Simulation summary

compound, space group, case, theory, ionization potential [eV]
AgCdAlTe3 (silver cadmium aluminum telluride), Cm, "(010) surface, slab thickness = 8.9 Å", r2SCAN+D4, 5.50
InAlPSb(11-20) slab, P3m1, slab thickness = 4.2 Å, DFT-HSE06, 5.78
Mg2SSe(110) slab, I-42d, slab thickness = 10.2 Å, GAM, 5.89
SrI2, R-3m, "sheet, 1 layer", rVV10, 6.90
K2MnI5 (potassium manganese iodide), I4mm, "(100) surface, slab thickness = 8.3 Å", DFT-PBEsol, 5.62
GaB3N3P(11-20) slab, P3m1, slab thickness = 4.3 Å, r2SCAN+rVV10, 5.23
Zn4SSe2Te, R3m, "(11-20) surface, 6.0 Å film", r2SCAN+D3(BJ), 5.81
Bi5SbS4Te5, Cm, "sheet, 1 layer", HSE06+D3(BJ), 6.15
Ag2GeTe3(100) slab, Imm2, slab thickness = 8.9 Å, DFT-r2SCAN, 5.09
Pb4S3Se(010) slab, P2_1/m, slab thickness = 4.2 Å, DFT-r2SCAN, 4.97
Y2Se3 (yttrium selenide), C2/c, "(010) surface, slab thickness = 6.0 Å", mBEEF, 5.70
Sr2Nb2O7 (strontium niobium oxide), C2/m, "(110) surface, slab thickness = 16.9 Å", r2SCAN+D3(BJ), 6.46
Cs2GeI4(100) slab, I4/mmm, slab thickness = 8.7 Å, DFT-r2SCAN, 4.88
RaPo3(100) slab, P4/mbm, slab thickness = 12.3 Å, DFT-HSE06, 5.03
Lu2O3 (lutetium oxide), R-3c, "(0001) surface, slab thickness = 4.9 Å", HISS, 4.71
InAl2P2As(10-10) slab, P6_3mc, slab thickness = 10.4 Å, DFT (LDA), 5.08